Relaxed structures from a DFT study of the reaction MoCp(CO)2(NO)* + O* → MoCp(CO)(NO)* + CO2* on Mo(321) precovered with 10.8 O per nm²

They can include metastable forms and reference structures, such as a clean host or a free molecule. Learned potentials proposed many of the starting structures, and made any amorphous part.

A slab (Mo99O18), relaxed in rev-vdW-DF2 with the first 45 atoms held:
117
Lattice="13.6343 0 0 -5.9991 12.2436 0 0 0 25" pbc="T T F"
Mo 0 0 6
Mo 2.363 1.36 6
Mo 4.727 2.721 6
Mo 7.09 4.081 6
Mo 9.453 5.442 6
Mo -1.818 6.802 6
Mo 0.545 8.162 6
Mo 2.909 9.523 6
Mo 5.272 10.883 6
Mo 9.271 0.291 6.841
Mo 11.635 1.652 6.841
Mo 0.364 3.012 6.841
Mo 2.727 4.373 6.841
Mo 5.09 5.733 6.841
Mo 7.453 7.093 6.841
Mo -3.818 8.454 6.841
Mo -1.454 9.814 6.841
Mo 0.909 11.175 6.841
Mo 4.908 0.583 7.683
Mo 7.272 1.943 7.683
Mo 9.635 3.304 7.683
Mo -1.636 4.664 7.683
Mo 0.727 6.025 7.683
Mo 3.09 7.385 7.683
Mo 5.454 8.745 7.683
Mo 7.817 10.106 7.683
Mo -3.454 11.466 7.683
Mo 0.545 0.875 8.525
Mo 2.909 2.235 8.525
Mo 5.272 3.595 8.525
Mo 7.635 4.956 8.525
Mo 9.998 6.316 8.525
Mo -1.272 7.677 8.525
Mo 1.091 9.037 8.525
Mo 3.454 10.397 8.525
Mo 5.817 11.758 8.525
Mo 9.817 1.166 9.366
Mo 12.18 2.526 9.366
Mo 0.909 3.887 9.366
Mo 3.272 5.247 9.366
Mo 5.636 6.608 9.366
Mo 7.999 7.968 9.366
Mo -3.272 9.328 9.366
Mo -0.909 10.689 9.366
Mo 1.454 12.049 9.366
Mo 3.086 0.111 10.208
Mo 5.433 1.454 10.219
Mo 7.791 2.807 10.214
Mo 10.155 4.182 10.178
Mo -1.099 5.541 10.173
Mo 1.28 6.903 10.189
Mo 3.655 8.278 10.216
Mo 6.029 9.636 10.211
Mo -5.277 10.992 10.213
Mo 12.379 0.415 11.041
Mo 1.094 1.77 11.038
Mo -3.082 7.207 11.04
Mo 3.441 3.096 11.067
Mo 5.816 4.461 11.065
Mo 8.174 5.843 11.058
Mo -0.711 8.557 11.05
Mo 1.639 9.927 11.072
Mo 4.015 11.3 11.083
Mo 7.929 0.689 11.946
Mo 10.316 2.057 11.896
Mo -0.946 3.403 11.867
Mo 1.411 4.759 11.926
Mo 3.805 6.098 11.896
Mo 8.559 8.85 11.889
Mo -2.716 10.205 11.912
Mo -0.392 11.552 11.917
Mo 6.187 7.464 11.969
Mo 10.726 5.114 12.679
Mo -0.509 6.429 12.714
Mo 1.865 7.761 12.736
Mo 4.273 9.12 12.673
Mo -4.722 11.992 12.728
Mo 3.634 1.002 12.792
Mo 5.931 2.342 12.803
Mo 8.362 3.694 12.751
Mo 6.541 10.557 12.849
Mo 10.515 0.001 13.482
Mo 12.839 1.363 13.482
Mo 1.518 2.672 13.557
Mo 3.818 4.083 13.584
Mo 6.238 5.268 13.628
Mo 8.644 6.628 13.603
Mo -2.657 8.009 13.613
Mo -0.267 9.333 13.608
Mo 2.157 10.739 13.605
O 9.439 4.72 14.216
O -1.829 6.017 14.23
O 0.547 7.382 14.25
O 2.981 8.789 14.202
Mo -4.693 9.669 14.186
O 7.063 3.275 14.283
Mo -2.343 10.922 14.297
Mo 10.704 2.871 14.354
Mo 8.272 1.495 14.546
Mo -0.711 4.3 14.518
Mo 4.043 6.915 14.497
Mo 0 12.214 14.524
Mo 1.667 5.565 14.644
Mo 6.446 8.134 14.635
O 7.003 9.967 14.815
O 3.192 11.972 14.944
O 2.419 3.743 15.012
O 4.826 5.117 15.025
O 7.253 6.396 15.048
O 9.539 7.87 15
O -1.678 9.174 15.043
O 0.733 10.44 15.02
O 9.513 2.377 15.737
O 6.739 1.042 15.802
O 2.677 6.505 15.873
O 5.14 7.875 15.885
O 0.224 4.853 15.967
